Simulation summary

Task: estimate the DFT-r2SCAN result for GaMoMn2 (space group P4/mmm, No. 123).
Answer: wavelength of the dip in R(λ) 660 nm and reflectivity at the bottom of the spectral dip 45 %